1. 4H-silicon carbide, substitutional Mn on the Si site (Mn_Si), lattice site of multiplicity 2 and Wyckoff letter a, bonded to 4 C, bond lengths averaging 1.88 Å: DFT-r2SCAN manganese Bader net charge at a total defect charge of +1 1.30 e, manganese Bader net charge at a total defect charge of 0 1.29 e, manganese Bader net charge at a total defect charge of -1 1.25 e, manganese Bader net charge at a total defect charge of -2 1.16 e
2. MnCl2(10-14) surface, top Mn atom (originally bonded to 5 Cl) carrying 2 hfac (the surface has 2 Cl fewer), 1.58 nm² surface cell: r2SCAN+rVV10 atomic charge of Mn from Bader analysis 1.54 e, sum of the Bader charges of the ligands -1.67 e, outward displacement of the Mn atom 0.41 angstrom, minimum Mn-surface bond length 2.52 angstrom, number of surface bonds retained by the Mn atom 3